First-principles data

Compound, Case, Method, Remark, Result
hydroxylated wurtzite ZnO(0001) (5.6 bridging OH/nm²), "C atom (in C5H15N2Sn; bonded to 3 H and N; one of 4 alike) of the adsorbed product of the step O-H* + SnMe(NMe2)3 → O-SnMe(NMe2)2* + HNMe2, coverage = 0.92/nm2", r²SCAN ΔSCF on r²SCAN+rVV10 geometries, "its lab check passed, but had no case like this; the slab has an unscreened polarization field; the slab's own field lowers the top's lines by roughly 0.2 eV against the substrate's; the product may have lower forms", "core-level C 1s binding energy (from the vacuum level of the adsorbate-free surface, calibrated to one measured line) 288.92 eV"
"OH/H-terminated Ge(100)-(2×1) (one of each per dimer, all OH on the same side of the dimer row)", "C atom (in C2H6Al; bonded to 3 H and Al; one of 2 alike) of the adsorbed product of the step O-H* + AlMe3 → O-AlMe2* + CH4, coverage = 0.78/nm2", PBEsol ΔSCF on r²SCAN+rVV10 geometries, "its lab check passed, but had no case like this; the product may have lower forms", "core-level C 1s binding energy (from the vacuum level of the adsorbate-free surface, calibrated to one measured line) 287.84 eV"
"hydroxylated α-cristobalite SiO2(101) (single silanols, 4.9 OH/nm²)", "C atom (in a molecule with no bond to the surface; bonded to 3 H and N) of intact adsorbed HNEtMe, coverage = 0.61/nm2", HSE06 ΔSCF on r²SCAN+rVV10 geometries, "its lab check passed, but had no case like this; at best metastable, as a reacted form is lower", "core-level C 1s binding energy (from the vacuum level of the adsorbate-free surface, calibrated to one measured line) 291.70 eV"
"Si(100)-(2×1) with two F atoms per dimer, one at each end", "C atom (in C4F5; bonded to 2 F and C; C-F 1.30 to 1.31 Å, C-C 1.34 Å) of reacted hexafluorobutadiene (split into C4F5 (on Si) and F (on Si)), coverage = 0.85/nm2", PBEsol ΔSCF on r²SCAN+rVV10 geometries, "its lab check passed, but had no case like this; other products may be lower; less sure, as electrons probably drifted into a level that the hole pulls down", "core-level C 1s binding energy (from the vacuum level of the adsorbate-free surface, calibrated to one measured line) 295.05 eV"
pristine Cu(111), "C atom (bonded to H, 2 C and Sc, and to Cu of the surface) of intact adsorbed ScCp3, coverage = 1.14/nm2", PBEsol ΔSCF on r²SCAN+rVV10 geometries, "its lab check passed, but had no case like this; partly dissociated, with a bond stretched by over 18%", "core-level C 1s binding energy (from the Fermi level, calibrated to one measured line) 284.22 eV"
"bixbyite-phase In2O3(111) after hydroxylation, with 3.4 OH/nm² in bridging positions", "C atom (in C2H6InO3; bonded to 2 H, O and In) of the adsorbed product of the step O-InMe2* + O3 → O-InMe(CH2-OOOH)* (earlier: InMe3 binds at O-H and loses Me as CH4), coverage = 0.56/nm2", r²SCAN ΔSCF on r²SCAN+rVV10 geometries, "its lab check passed, but had no case like this; the product may have lower forms", "core-level C 1s binding energy (from the vacuum level of the adsorbate-free surface, calibrated to one measured line) 289.84 eV"
(001)-oriented monoclinic ZrO2 after surface hydroxylation (7.5 × 10¹⁴ OH/cm² in bridging sites), "C atom (in C9H17N2Zr; bonded to H, 2 C and Zr; one of 5 alike) of the adsorbed product of the step O-H* + ZrCp(NMe2)3 → O-Zr(C5H5)(NMe2)2* + HNMe2, coverage = 0.93/nm2", PBEsol ΔSCF on r²SCAN+rVV10 geometries, "its lab check passed, but had no case like this; the product may have lower forms", "core-level C 1s binding energy (from the vacuum level of the adsorbate-free surface, calibrated to one measured line) 289.54 eV"
pristine Mo(110), "C atom (bonded to 3 H and C; one of 6 alike) of intact adsorbed W(NtBu)2(NMe2)2, coverage = 0.65/nm2", RPBE ΔSCF on r²SCAN+rVV10 geometries, "its lab check passed, but had no case like this; partly dissociated, with a bond stretched by over 18%; at best metastable, as a reacted form is lower", "core-level C 1s binding energy (from the Fermi level, calibrated to one measured line) 284.46 eV"
clean monoclinic HfO2(001) slab, "C atom (bonded to H and 2 O, and to O of the surface) of intact adsorbed HCOOH, coverage = 0.95/nm2", HSE06 ΔSCF on r²SCAN+rVV10 geometries, "its lab check passed, but had no case like this; the surface is metastable, as it has a lower form; at best metastable, as a reacted form is lower; a bond of the surface opens", "core-level C 1s binding energy (from the vacuum level of the adsorbate-free surface, calibrated to one measured line) 295.36 eV"
hydroxylated α-Al2O3(0001) termination with 15.3 μ-OH/nm², "C atom (in a molecule with no bond to the surface; bonded to 3 H and N; one of 10 alike) of intact adsorbed Ta(NMe2)5, coverage = 0.73/nm2", HSE06 ΔSCF on r²SCAN+rVV10 geometries, "its lab check passed, but had no case like this", "core-level C 1s binding energy (from the vacuum level of the adsorbate-free surface, calibrated to one measured line) 289.88 eV"
OH-terminated amorphous Ta2O5 (4.7 OH nm⁻²), "C atom (bonded to 3 H and O) of intact adsorbed MeOH, coverage = 0.79/nm2", HSE06 ΔSCF on r²SCAN+rVV10 geometries, "its lab check passed, but had no case like this; one small patch, and a learned potential made the glass; the surface is metastable, as it has a lower form", "core-level C 1s binding energy (from the vacuum level of the adsorbate-free surface, calibrated to one measured line) 291.68 eV"
adsorbate-free (100) surface of Si0.5Ge0.5 with p(2×2)-ordered tilted dimers, "C atom (bonded to 3 H and Si; one of 2 alike) of intact adsorbed SiMe2(NMe2)2, coverage = 0.82/nm2", PBEsol ΔSCF on r²SCAN+rVV10 geometries, "its lab check passed, but had no case like this; one random arrangement of the alloy; at best metastable, as a reacted form is lower", "core-level C 1s binding energy (from the vacuum level of the adsorbate-free surface, calibrated to one measured line) 289.42 eV"
"clean NiSi(010) (Pnma setting, b the shortest axis)", "C atom (bonded to 3 H and Si; one of 2 alike) of intact adsorbed SiMe2Cl2, coverage = 0.89/nm2", PBEsol ΔSCF on r²SCAN+rVV10 geometries, "its lab check passed, but had no case like this; the thin slab distorts; the surface is metastable, as it has a lower form; at best metastable, as a reacted form is lower; the hole is probably overscreened in this small cell", "core-level C 1s binding energy (from the Fermi level, calibrated to one measured line) 284.95 eV"
"Ir(111), with a quarter layer of O in fcc hollows (2×2)", "C atom (bonded to 2 H, N and C; C-N 1.39 Å, C-C 1.51 Å) of intact adsorbed SiH3(NEt2), coverage 0.98 per nm²", r²SCAN ΔSCF on r²SCAN+rVV10 geometries, "its lab check passed, but had no case like this; at best metastable, as a reacted form is lower", "core-level C 1s binding energy (from the Fermi level, calibrated to one measured line) 284.84 eV"
pristine anatase TiO2(101), "C atom (bonded to 3 H and Si; one of 3 alike) of intact adsorbed SiMe3(OMe), coverage = 0.86/nm2", HSE06 ΔSCF on r²SCAN+rVV10 geometries, "its lab check passed, but had no case like this", "core-level C 1s binding energy (from the vacuum level of the adsorbate-free surface, calibrated to one measured line) 290.10 eV"
pristine W(110), "C atom (in C5H13O2Si; bonded to 2 H, C and Si) of reacted Si(nPr)(OMe)3 (split into C5H13O2Si (on W) and CH3O (on W)), coverage = 0.67/nm2", PBEsol ΔSCF on r²SCAN+rVV10 geometries, "its lab check passed, but had no case like this; other products may be lower", "core-level C 1s binding energy (from the Fermi level, calibrated to one measured line) 284.34 eV"